| Formula | System | Theory | Remark | Core-level Si 2p binding-energy shift (relative to the same atom without the defect) [eV] |
|---|---|---|---|---|
| TiN(001)/a-SiO2/TiN(001) (+1.7 O/nm²) | Si atom (bonded to 5 O at 1.71 to 1.90 Å and 1 N at 1.98 Å; bonded to the added O; 2.1 Å into the amorphous SiO2 from the electrode's outer plane) at interstitial O (2.0 Å into the amorphous SiO2 from the electrode's outer plane) in a stack | LAK ΔSCF on r2SCAN geometries | atoms' shifts narrowly missed their lab check; one small model of the interface; the frozen core made Si's shifts 12% too large in test molecules | -0.17 |